First-principles data

Hf2Ti5IrSi8 [Pm], +3.6% biaxial strain parallel to (010), zero out-of-plane strain
functional: DFT (PBE)
electronic DOS in a window of about ±0.4 eV centered on the Fermi energy: 0.530 states/eV per atom

SnSi3CGe3 [Cm], -2.25% biaxial strain parallel to (001), zero out-of-plane strain
functional: DFT (PBE)
mean nearest-neighbor separation: 2.129 angstrom
minimum first-shell distance around Ge: 2.355 angstrom
largest Ge–ligand distance in the first coordination shell: 2.634 angstrom